the reaction CCHCHCC* → CHCHC* + C2* on Al-terminated RuAl(100); harmonic transition-state theory on r2SCAN+rVV10//rev-vdW-DF2 (remark: the same calculation in rev-vdW-DF2 missed its lab check on barriers); log10 k_fwd (s⁻¹) at 200 °C 3.4; log10 k_fwd (s⁻¹) at 300 °C 5.2; log10 k_fwd (s⁻¹) at 400 °C 6.5; log10(k_rev/s⁻¹) at 300 °C, per site at unit coverages 8.4
the reaction EtCpH* → (EtCp)* + H* on Ni/Si-terminated NiSi(010) (axes b < a < c), EtCpH: 1-ethylcyclopentadiene; r2SCAN+rVV10//rev-vdW-DF2 (remark: the same calculation in rev-vdW-DF2 missed its lab check); forward activation barrier from the adsorbed reactant 1.01 eV; E_TS relative to the gas-phase reactant -1.83 eV
replacement of H2O by F⁻ in aqueous [CoF5(H2O)]²⁻ to form [CoF6]³⁻; ωB97M-V/SMD//B3LYP-D4 with 12 explicit outer waters (remark: this method missed its lab check; the method's mean absolute error on like measurements is 1.8 log units; a species may have a lower form); lg K for complex formation at 25 °C -3.1; standard reaction Gibbs energy at 25 °C 17.9 kJ mol⁻¹
Si(111), with one F on each top Si atom; r2SCAN on r2SCAN+rVV10 geometries (remark: an idealized termination); ε_∞,⊥ (thin-slab center, field along the surface normal) 11.0
substitutional N on the O site in amorphous In-Ga-O (In:Ga = 1:2), at an O site originally bonded to Ga at 1.78 Å, In at 2.05 Å, In at 2.12 Å, Fermi level at the conduction band minimum, against ½N2 and ½O2; DD-PBE0 (remark: a learned potential made the glass; not checked against measurements, and a related check on crystals missed; one site in one model); energy of formation for charge state -1 3.89 eV
amorphous phase of In-Ga-Zn-O with 2:1:2 cation stoichiometry, O atom (neighbours In at 2.08 Å (which has 4 O), In at 2.10 Å (6 O), In at 2.12 Å (6 O); 3.67 Å from the defect) at interstitial H (charge -1; as H on metal; nearest metals In at 1.8 Å, Zn at 1.8 Å, In at 3.0 Å, Zn at 3.1 Å and Zn at 3.2 Å); r2SCAN ΔSCF (remark: not checked against measurements; a learned potential made the glass; usually not the lowest form at this charge; without the cell's charged background, about 0.2 eV higher per unit of positive charge); O 1s chemical shift in binding energy, referenced to the average of all O sites in the defect-free film -0.57 eV
bare Ru(0001), reaction Hf(NMe2)4 → C8H23HfN4* + H* (by C-H scission; Hf(NMe2)4 = tetrakis(dimethylamido)hafnium) at a full inhibitor layer of butanethiol (bound by BuSH → C4H9S* + ½ H2; 5.7 per nm²), less one molecule per cell,, 1.57 nm² cell, gas at 10 Pa; transition-state theory on rev-vdW-DF2//r2SCAN+rVV10 (remark: not checked against measurements; an unconfirmed saddle; with estimated vibrations); activation energy for reaction out of the adsorbed state from the Arrhenius equation at 250 °C 2.24 eV; decadic logarithm of the rate coefficient in s⁻¹ for reaction out of the adsorbed state at 250 °C -13.0; log10 of the reaction probability per surface collision at 250 °C -27.4
reaction 13/5 Al(CH3CH(CH2)CH3)3(g) + Ni(CH2CHCH2)Cp(g) → NiAl(s) + 8/5 AlCp(g) + 39/5 CH3C(CH2)CH3(g) + 49/10 H2(g); ωB97M-V with measured sublimation enthalpies and rev-vdW-DF2's formation energy of the solid (remark: this method missed its lab check); Δ_rH(298 K) 4.12 eV
LiPtAl2 [Fm-3m]; PBEsol + Boltzmann transport with electron-phonon scattering (remark: the same calculation in r2SCAN missed its lab check); electron-phonon resistivity ρ_e-ph at T = 295 K 6.25 uOhm cm; electron mean free path at 295 K, ρλ/ρ_ph 17.0 nm
zinc-blende gallium monoarsenide [F-43m], I on the As site; r2SCAN; iodine Bader net charge at a total defect charge of +2 -0.40 e
Mo at the Σ11 (113)[1-10] STGB of Ir (fcc), substituting for Ir, 8.16 solute atoms per nm²; LAK + Landauer transport (remark: the same calculation in r2SCAN missed its lab check on pure metals' clean boundaries; the solute hardly binds there; the solute's site lies off the boundary plane; may not be converged); excess specific resistance relative to the clean boundary 0.492 fΩ m²; area-specific resistance 0.790 fΩ m²; mean electron reflection probability 61.3 %; area-normalised Landauer conductance, G/A 0.7756 ×10¹⁵ S/m²
Ga_W in a-W2N, mean over sites; r2SCAN (remark: not checked against measurements; a learned potential made the glass; some hops end in hardly any well; only 1 site gave a value; sites were chosen for an easy hop of the host's atom); ΔE‡ for the hop into a neighboring W vacancy 2.01 eV; vacancy-hop activation energy relative to W self-diffusion (migration barrier difference minus binding energy) -0.92 eV
an adlayer of CO on Si/Ti-terminated C54-TiSi2(131) (axes a < b < c), 1.11 nm² cell; RPBE//rev-vdW-DF2 (remark: not checked against measurements; lies above a mixture of thinner and denser layers in rev-vdW-DF2); mean adsorption energy (per adsorbate, negative for favorable adsorption) at a surface density of 11.8 nm⁻² -0.46 eV
gas-phase reaction Al(CH3)3 + Si(OH)3(Si(OH)3) → Al(Si(OH)3)(CH3)2 + Si(OH)3(CH3), second reactant: a molecular model of an oxygen vacancy, which is an Si-Si bond; surface modeled: silica; PBE0-D3(BJ)//ωB97X-D3(BJ) (remark: not checked against measurements; another of the model's groups binds in the highest saddle, which may lie too low); ΔH_TS (298 K, singlet, step 1 of 2, vs. separated reactants) 22.6 kJ mol⁻¹
rock-salt NbC [Fm-3m], averaged over orientations, single crystal with fully diffuse surfaces; r2SCAN with spin–orbit coupling + a Boltzmann size-effect model (remark: not checked against measurements; its bulk resistivity comes from a calculation that missed its lab check); thin-film resistivity at 295 K and 5 nm thickness 31.6 uOhm cm; thin-film resistivity at 295 K and 10 nm thickness 27.9 uOhm cm; thin-film resistivity at 295 K and 20 nm thickness 26.2 uOhm cm; thin-film resistivity at 295 K and 50 nm thickness 25.2 uOhm cm
gas-phase reaction e + MoO2I2 → MoOI2 + O⁺ + 2e; PBE0-D3(BJ)//ωB97X-D3(BJ) (remark: not checked against measurements); E_th (thermochemical, 0 K) 19.63 eV